Task: estimate the HSE06 on r2SCAN geometries result for an In atom (bonded to 6 O at 2.07 to 2.49 Å) in amorphous mixed oxide of indium, gallium and zinc in the atomic proportions 2:2:1 (undefected host, quenched structure no. 8) (remark: such values missed their lab check, which had only other elements; a learned potential made the glass).
Answer: ¹¹⁵In quadrupolar coupling constant C_Q -299 MHz

Q: What does HISS give for C replacing O in low quartz (silica) (total magnetic moment 1 μB for q = +1 and 2 μB for q = 0, metastable configuration at q = 0) (remark: one charge is never the lowest (negative U); such values missed their lab check)?
A: The vertical defect-to-conduction-band transition energy, initial charge 0 is 5.95 eV and the vertical emission energy for recombination of a valence band hole with the defect in charge state 0 is 3.03 eV.

Task: estimate the r2SCAN+rVV10//rev-vdW-DF2 result for an adlayer of NH3 on the Al-terminated (100) surface of RuAl (A = 1.07 nm²) (remark: not checked against measurements; the program warned about an electronic state).
Answer: integral adsorption energy per adsorbate at 5.6 nm⁻² (negative if bound) -0.76 eV and integral adsorption energy per adsorbate at 7.4 nm⁻² (negative if bound) -0.64 eV

Task: estimate the r2SCAN+rVV10 result for EtSH adsorbed on Ru(0001), with a quarter layer of O in hcp hollows (2×2) (coverage 0.99 per nm², intact) (remark: not checked against measurements).
Answer: energy of adsorption, negative when adsorption is favorable -1.71 eV

Q: What does RPBE on r2SCAN geometries give for vacancy-mediated Sn diffusion in CoSi2 (cobalt disilicide) (Fm-3m, no. 225) (substitutional on the Si site, paired with V_Si) (remark: not checked against measurements; a structure wasn't relaxed in its final electronic state; activation energies built on it missed their lab check)?
A: The 3D migration barrier is 1.31 eV and the E_saddle,max (solute hops) − E_min (solute–vacancy pair) is 1.31 eV.

Task: estimate the harmonic transition-state theory on r2SCAN+rVV10//rev-vdW-DF2 result for the reaction MoO(PhEt)* → Mo(PhEt)* + O* on Mo(110) (PhEt: ethylbenzene) (remark: the same calculation in rev-vdW-DF2 missed its lab check on barriers; the saddle has no imaginary mode on a rigid slab).
Answer: log10 of the rate constant of the forward reaction in s⁻¹ at 200 °C 3.9, log10 of the rate constant of the forward reaction in s⁻¹ at 300 °C 5.5, log10 of the rate constant of the forward reaction in s⁻¹ at 400 °C 6.6 and log₁₀(k_−1/s⁻¹), reverse step, per site with θ = 1 for each reacting adsorbate, T = 300 °C 4.0

Task: estimate the LAK on r2SCAN geometries result for a Zn atom (bonded to 4 O; 3.77 Å from the defect) at interstitial H (charge -1; as a hydroxyl; nearest metals Zn at 2.3 Å, In at 2.5 Å, In at 2.6 Å, In at 3.0 Å and Ga at 3.5 Å) in low-density amorphous InGaZnO4 (5.53 g/cm³) (remark: such values missed their lab check; a learned potential made the glass; metals trap two of the electrons, and in HSE06 such forms are almost never as stable as charge +1; includes a lasting rearrangement of the glass).
Answer: ⁶⁷Zn quadrupolar coupling constant C_Q 42.9 MHz

Q: What does r2SCAN+rVV10//rev-vdW-DF2 give for H2_ads + Cl_ads → HCl_ads + H_ads on silicon-terminated IrSi(011) (indexed with b < a < c) (remark: the same calculation in rev-vdW-DF2 missed its lab check)?
A: The E_TS − E_IS, with the reactants adsorbed separately as the initial state is 0.92 eV.

Task: estimate the PBEsol ΔSCF on r2SCAN geometries result for a Ta interstitial defect in corundum (alumina) (charge +3, atom: Ta with 6 O at 1.90 to 2.31 Å, part of the defect) (remark: such values missed their lab check, which had only other elements; the frozen core may make Ta's shifts 10 to 20% too large).
Answer: Ta 4f core-level shift with respect to Ta_Al in the +2 charge state -2.13 eV

Task: estimate the ωB97M-V/SMD//B3LYP-D4 result for the second transition state in the aqueous cleavage of the Si-O bond of Si(OSiH3)2(OH)-OSiH3 (a cluster model of SiO2) by NH2OH (by its O) (3 further explicit waters, etchant at 1 mol/L, associative path; at this point: H transfer).
Answer: Wiberg bond index of the Si–O bond to the leaving group 0.44, intrinsic atomic orbital partial charge on the central silicon atom 1.85 e and IAO-derived partial atomic charge on the O being displaced -0.88 e

Q: What does PBEsol on r2SCAN geometries give for Si on Hf's site (3.4 Å into the amorphous HfO2 from the electrode's outer plane; nearest its centre are Si at 0.0 Å, O at 1.6 Å and O at 1.7 Å) in a stack of a-HfO2/a-SiO2 between TiN(001) electrodes with 1.7 extra O atoms per nm² (remark: atoms' shifts narrowly missed their lab check; one small model of the interface; includes a wider rearrangement of the stack)?
A: The defect-induced initial-state Hf 4f CLS of a single atom at 3.2 Å from the centre of the defect is -0.39 eV, the defect-induced initial-state O 1s CLS of a single atom at 3.3 Å from the centre of the defect is -0.42 eV, the defect-induced initial-state O 1s CLS of a single atom at 3.4 Å from the centre of the defect is 0.02 eV, the defect-induced Hf 4f BE shift without final-state effects (one atom 3.5 Å from the defect center, lower signed value of the 2 site types there) is -0.13 eV, the defect-induced initial-state Hf 4f binding-energy shift for one atom 3.5 Å from the defect center (higher-valued of 2 site types at that distance) is -0.03 eV and the defect-induced initial-state N 1s CLS of a single atom at 3.5 Å from the centre of the defect is -0.24 eV.

Task: estimate the TASK result for Al on In's site with added H near the interface of amorphous HfO2 on amorphous In3GaZn2O8 (1.5 Å into the amorphous In3GaZn2O8 from interface 1) (remark: one site in one model; one charge is only metastable; the glass itself may hold the carrier; the passivant doesn't stay bonded at the defect; its depth differs with its charge; the same calculation in HSE06 missed its lab check).
Answer: E_t − E_v (+1/-1), a-In3GaZn2O8 2.57 eV

Q: What does HSE06 give for oxygen vacancy near the a-HfO2/a-InGaZn4O7 interface (1.8 Å into the amorphous HfO2 from interface 1, total charge 0, reaction: the O vacancy + H2 → 2 H on its cations) (remark: one path at one site in one model; may include a change elsewhere in the stack; not checked against measurements)?
A: The activation energy for the reverse reaction, E_a,r is 1.67 eV.

Q: What does r2SCAN-D4//PBE0-D3(BJ) give for the gas-phase reaction [CaEt2]2 → 2 CaEt2 (remark: not checked against measurements)?
A: The dissociation enthalpy at 298 K is 246.4 kJ mol⁻¹.

Task: estimate the a collision-limit estimate on ωB97M-V//PBE0-D3(BJ) result for the gas-phase reaction W(tBu)Cl5 → WCl5 + tBu (remark: not checked against measurements; unsure, as CCSD(T) disagrees; spin-orbit coupling is treated only roughly; at the collision or kT/h limit).
Answer: maximum possible log10 k∞ at 200 °C, k∞ in s⁻¹ 13.0

Q: What does r²SCAN give for the Σ5 (001) twist grain boundary in fcc Ag?
A: The minimum Ag-Ag separation is 2.70 angstrom.